formula  symmetry  system  theory  E_f [eV]  measured
Ba₃Nb₁₆O₂₃  Cmmm  neutral v_Nb, Wyckoff position 4h (0.33, 0, 0.5), in the Nb-rich limit  r²SCAN  2.12  -
Mn₃Co₂₀B₆  Fm3̄m  neutral v_B, B-rich  r²SCAN  1.47  -
BaTa₂O₆  P3̄1m  neutral v_O, O-rich  r²SCAN  6.20  -
V₂GaC  P6₃/mmc  neutral Va_V, V-rich  r²SCAN  3.35  -
Ba3Lu2O6  I4/mmm  neutral Ba vacancy, site 4e at 0 0 0.18, Ba-rich  r²SCAN  7.44  -
LiPr₂(CN₂)₂F₃  C2/c  neutral v_N, 8f position, fractional coordinates 0.14, 0.3, 0.04, nitrogen-rich environment  r²SCAN  3.33  -
diamond cubic Si  Fd-3m  neutral Si vacancy, Si-rich  r²SCAN  4.09  Si (diamond, Fd-3m): vacancy formation energy 3.85 eV
ScCr₆Ge₆  Amm2  neutral v_Ge, 4e site (0.5, 0.16, 0.51), under Ge-rich conditions  r²SCAN  2.08  -
CdGaAsS  R3m  neutral v_S, S-rich  r²SCAN  2.81  -
ScZrN₂  P4/mmm  neutral v_Sc, Sc-rich  r²SCAN  3.97  -
BaP₂O₆  P2₁/c  neutral v_Ba, Ba-rich  r²SCAN  12.97  -
RhPO₄  Imma  neutral v_P, 8g site at (0.25, 0.58, 0.25), under P-rich conditions  r²SCAN  9.64  -